Calculated properties

| compound | symmetry | case | theory | volume [Å³ per atom] |
|---|---|---|---|---|
| Ba2TiVS6 | P-3m1 | +1.5% biaxial strain in the (11-20) plane | DFT (LDA) | 21.0 |